DFT results

| compound | space group | case | method | remark | result |
|---|---|---|---|---|---|
| Ga2Te3 | Cc | self-trapped electron | r2SCAN+rVV10 | no self-trapped carrier was found | stabilisation energy of the self-trapped state 0.00 eV |
| Pb2O3 | No. 148 | excess electron self-trapped as a small polaron | r2SCAN+rVV10 | - | stabilisation energy of the self-trapped state 0.10 eV; trap level below the conduction band edge 0.95 eV; distortion energy E_dist 0.85 eV; hopping energy barrier E_hop 0.10 eV |
| TeO3 | R-3c | self-trapped electron | r2SCAN | no self-trapped carrier was found | stabilisation energy of the self-trapped state 0.00 eV |
| Ba2CaAl2P4 | No. 12 | hole trapped by its own lattice distortion | r2SCAN+rVV10 | no self-trapped carrier was found | stabilisation energy of the self-trapped state 0.00 eV |
| pyrite-type SnO2 | Pa-3 | self-trapped electron | r2SCAN | no self-trapped carrier was found | stabilisation energy of the self-trapped state 0.00 eV |
| La2TiO5 | No. 62 | hole trapped by its own lattice distortion | r2SCAN | - | stabilisation energy of the self-trapped state 0.90 eV; trap level above the valence band edge 2.22 eV; distortion energy E_dist 1.32 eV; hopping energy barrier E_hop 0.26 eV |
| MgPd2PtO6 | No. 65 | excess electron self-trapped as a small polaron | r2SCAN | no self-trapped carrier was found | stabilisation energy of the self-trapped state 0.00 eV |
| InSiO3 | No. 162 | excess electron self-trapped as a small polaron | r2SCAN | no self-trapped carrier was found | stabilisation energy of the self-trapped state 0.00 eV |
| tetragonal double perovskite Sr2CaWO6 | - | excess electron self-trapped as a small polaron | r2SCAN | The perfect crystal gains by a distortion that a defect or a carrier set off in another calculation, so it is probably unstable at 0 K, and these numbers are for the undistorted form | stabilisation energy of the self-trapped state 0.69 eV; trap level below the conduction band edge 1.39 eV; distortion energy E_dist 0.70 eV |
| Rb2ZnH4 | Pnma | self-trapped electron | r2SCAN | no self-trapped carrier was found | stabilisation energy of the self-trapped state 0.00 eV |
| Sr3As4 | No. 43 | excess electron self-trapped as a small polaron | r2SCAN+rVV10 | no self-trapped carrier was found | stabilisation energy of the self-trapped state 0.00 eV |
| In2Ta3Cl9 | No. 12 | excess electron self-trapped as a small polaron | r2SCAN+rVV10 | the carrier may be free | stabilisation energy of the self-trapped state 0.26 eV; trap level below the conduction band edge 0.69 eV; distortion energy E_dist 0.43 eV |
| KLi4NbO5 | No. 2 | hole trapped by its own lattice distortion | r2SCAN | - | stabilisation energy of the self-trapped state 0.76 eV; trap level above the valence band edge 2.23 eV; distortion energy E_dist 1.47 eV |
| Se2S | No. 5 | excess electron self-trapped as a small polaron | r2SCAN+rVV10 | - | stabilisation energy of the self-trapped state 0.06 eV; trap level below the conduction band edge 0.71 eV; distortion energy E_dist 0.65 eV |
| Ti3GeO8 | No. 21 | hole trapped by its own lattice distortion | r2SCAN | - | stabilisation energy of the self-trapped state 0.54 eV; trap level above the valence band edge 1.57 eV; distortion energy E_dist 1.03 eV; hopping energy barrier E_hop 0.11 eV |
| Bi14Mo5O36 | No. 5 | hole trapped by its own lattice distortion | r2SCAN | - | stabilisation energy of the self-trapped state 0.51 eV; trap level above the valence band edge 1.19 eV; distortion energy E_dist 0.68 eV |
| lithiowodginite (LiTa3O8) | - | excess electron self-trapped as a small polaron | r2SCAN | - | stabilisation energy of the self-trapped state 0.15 eV; trap level below the conduction band edge 1.01 eV; distortion energy E_dist 0.86 eV |
| Ag2ZnSiTe4 | I-4 | self-trapped hole | r2SCAN+rVV10 | no self-trapped carrier was found | stabilisation energy of the self-trapped state 0.00 eV |
| Sr4As2O | No. 139 | excess electron self-trapped as a small polaron | r2SCAN+rVV10 | no self-trapped carrier was found | stabilisation energy of the self-trapped state 0.00 eV |
| Al3O3N | R-3m | self-trapped hole | r2SCAN | - | stabilisation energy of the self-trapped state 0.80 eV; trap level above the valence band edge 2.11 eV; distortion energy E_dist 1.31 eV; hopping energy barrier E_hop 0.48 eV |
| Mg4Se3S | Pmn21 | self-trapped hole | r2SCAN+rVV10 | - | stabilisation energy of the self-trapped state 0.28 eV; trap level above the valence band edge 1.62 eV; distortion energy E_dist 1.34 eV; hopping energy barrier E_hop 0.28 eV |
| R-Nb2O5 | - | excess electron self-trapped as a small polaron | r2SCAN | no self-trapped carrier was found | stabilisation energy of the self-trapped state 0.00 eV |
| LuYO2(O2) | No. 8 | hole trapped by its own lattice distortion | r2SCAN | - | stabilisation energy of the self-trapped state 0.72 eV; trap level above the valence band edge 1.92 eV; distortion energy E_dist 1.20 eV |
| AgP15 | No. 2 | excess electron self-trapped as a small polaron | r2SCAN+rVV10 | no self-trapped carrier was found | stabilisation energy of the self-trapped state 0.00 eV |